Computed values

asymmetric Σ75 boundary between bcc Mo grains with (3 4̄ 0) and (2 1̄1 10) boundary planes, misorientation 52.2°, with an interstitial F atom, site ranked 1 of 129 by stability with a machine-learned interatomic potential (1 = most stable), 0.67 solute atoms/nm² | DFT (r2SCAN) (remark: not checked against measurements) | ΔE_seg (reference: solute at its most stable site in bulk Mo, negative = favourable): -3.18 eV